| Formula | Space group | Case | Functional | Density of states within about 0.2 eV of the Fermi level [states/eV per atom] | Mean Fermi velocity [10⁵ m/s] | Spin polarisation near the Fermi level [%] | Largest spin moment on one atom [μB] | Orbital moment of the most magnetic element [μB] | Energy relative to the unstrained cell [meV/atom] |
|---|---|---|---|---|---|---|---|---|---|
| NbFeIrNi | Pmmm | -3% biaxial strain in the (001) plane | PBEsol | 0.733 | 3.330 | -25.66 | 1.433 | 0.065 | 29.73 |